Computed values

When hcp Sc (space group No. 194) is calculated with vdW-DF3-opt2, the μ_spin(Sc) is 0.00 μ_B. When C15 ScNi2 is calculated with MS2, the μ_spin(Sc) is 0.00 μ_B and the μ_spin(Ni) is 0.00 μ_B. When hexagonal Sc2Al (space group No. 194) is calculated with r2SCANh, the μ_spin(Sc) is 0.33 μ_B. We ran vdW-DF2 on MgZn2-type ScFe2 and found that its μ_spin(Sc) is 0.43 μ_B and its μ_spin(Fe) is 1.77 μ_B. We ran HSE on cubic Laves phase ScCo2 and found that its μ_spin(Sc) is 0.44 μ_B and its μ_spin(Co) is 1.97 μ_B.